DFT results

At the r2SCAN+rVV10 level, Sr6Bi3O2 (I4/mmm, tetragonal) shows a mean atomic volume of 30.7 Å³ per atom.